Calculated properties

We ran rev-vdW-DF2 on the Sb adatom on single-layer 1T-PtS2 (remark: the same calculation in r2SCAN+rVV10 missed its lab check on barriers; functionals disagree on its spin) and found that its hopping diffusion barrier in the easiest direction is 0.025 eV. When a single adatom of Co on the Ru(0001) substrate capped with one pseudomorphic Re layer is calculated with RPBE (remark: not checked against measurements; the added element's arrangement is assumed), the hopping diffusion barrier in the easiest direction is 0.277 eV.